Computed values

MgPtTeO6 [P42nm] / r2SCAN / V/N 10.9 Å³ per atom